HSE06 hybrid DFT gives a neutral vacant O site (Va_O) in trigonal CdGeTeO6 in P312, trigonal (supercell of 27 atoms) a calculated widest gap near the Fermi level of 2.928 eV and a calculated gap between filled and empty levels of 2.928 eV.

r2SCAN meta-GGA predicts that a neutral Sb vacancy (site 3 of 7) in In4Al3Sb7 in Cm (42-atom cell) has a calculated widest gap near the Fermi level of 0.531 eV and a calculated gap between filled and empty levels of 0.000 eV.

Stillinger-Weber (force field) predicts that HgZnSe2 in Cm has a bulk modulus of 58 GPa.

SevenNet-0 (machine-learned potential) predicts that tetragonal TaTiMn4Al2 in P4/mmm, tetragonal has an energy of mixing from TiMn2Al and TaMn2Al in the Fm-3m structure of -17.28 meV/atom.

DFT (PBEsol) predicts that tetragonal Y5AuSe4 in I4/m, tetragonal has an elastic constant C33 of 199.2 GPa, an elastic constant C44 of 26.15 GPa, a Poisson's ratio (Hill average) of 0.279, a longitudinal speed of sound in a polycrystal of 4.533 km/s, a transverse speed of sound in a polycrystal of 2.511 km/s and an elastic Debye temperature of 290.8 K.

DFT-LDA predicts that tetragonal Mn2ZrGe2(100) surface in I4/mmm, tetragonal (film thickness 5.6 Å) has a net moment of 1.4 μB/atom.

r2SCAN+SOC gives La3Pd2Au3 in Cmcm a calculated band gap of 0.0 eV.

PET-OMAD-S (machine-learned potential) gives the (0001) surface of Pt2In3 in P-3m1 (5.5 Å film) a surface energy of 0.9 J/m2.

DFT (PBEsol) predicts that Fe9Se8 in Fm-3m (remark: doubtful) has a volume of 16 Å³/atom.

r2SCAN meta-GGA gives the (100) surface of Rb2NbO3F in I4mm (4.0 Å film) an ionization energy of 4.7 eV.

DFT (PBEsol) gives a neutral vacant Nb site (Va_Nb) (site 4 of 5) in monoclinic Nb11Mo in C2/m, monoclinic (Mo-rich case, periodic cell with 36 atoms) a defect formation energy of 3.2 eV.

r2SCAN meta-GGA gives the (100) surface of LaBiO3 in Pnma (9.7 Å film) a surface energy of 0.8 J/m2.